Calculated properties

compound	case	theory	remark	share of sites whose stable charge is +2 [%]	share of sites whose stable charge is 0 [%]
O vacancy holding two H in amorphous InGaZnO4	16 sampled sites that can trap electrons, Fermi level at the conduction band minimum	HISS	a learned potential made the glass; not checked against measurements	75	25